Compound & Symmetry & System & Functional & Remark & Result \\
\hline
ZnO (zinc oxide) & - & $\mathrm{Li_{Zn}}$–$\mathrm{Vac_{O}}$ pair, charge 0, spin 1/2, about Cs symmetry, nucleus: O with 4 Zn at 1.94 to 1.99 Å, 1.94 Å from the atom with the most spin, mean of 2 alike, the lower in isotropic coupling's size of 2 such & DD-PBE0 on HSE06 geometries & this charge is never the stable one & ¹⁷O Fermi contact term -16.5 MHz; anisotropic ¹⁷O hyperfine coupling constant b (A∥ = a + 2b) -3.40 MHz; e²qQ/h for ¹⁷O -0.89 MHz; Voronoi spin population of the atom 0.022 electrons \\
monoclinic HfO2 & P21/c & Os on Hf's site, charge +2, spin 1, about C1 symmetry, nucleus: O with 1 Os at 2.02 Å and 3 Hf at 2.23 to 2.35 Å, 2.02 Å from the atom with the most spin & PBEsol on HSE06 geometries & - & ¹⁷O Fermi contact term -2.57 MHz; anisotropic ¹⁷O hyperfine coupling constant b (A∥ = a + 2b) -4.69 MHz; e²qQ/h for ¹⁷O -5.01 MHz; Voronoi spin population of the atom 0.103 electrons \\
ordered Hf$_{0.5}$Zr$_{0.5}$O$_{2}$ & Pc, #7 & $\mathrm{W_{Hf}}$ defect, polar orthorhombic phase, Hf and Zr in alternate (001) planes, charge +1, spin 1/2, about C1 symmetry, nucleus: O with 1 W at 2.03 Å, 1 Hf at 2.09 Å and 1 Zr at 2.20 Å, 2.03 Å from the atom with the most spin & PBEsol on HSE06 geometries & - & ¹⁷O Fermi contact term 1.14 MHz; anisotropic ¹⁷O hyperfine coupling constant b (A∥ = a + 2b) -3.29 MHz; e²qQ/h for ¹⁷O 2.71 MHz; Voronoi spin population of the atom 0.027 electrons \\
MgO (magnesium oxide) & - & $\mathrm{B_{Mg}}$–$\mathrm{Ti_{Mg}}$ pair, charge -1, spin 1, about Cs symmetry, nucleus: O with 5 Mg at 1.96 to 2.07 Å, 3.68 Å from the atom with the most spin, mean of 2 alike & HSE06 & - & ¹⁷O Fermi contact term -9.00 MHz; anisotropic ¹⁷O hyperfine coupling constant b (A∥ = a + 2b) -1.73 MHz; e²qQ/h for ¹⁷O 1.41 MHz; η$_{Q}$ 0.38; Voronoi spin population of the atom 0.022 electrons; site-projected net spin of s character (PAW sphere) 0.002 electrons \\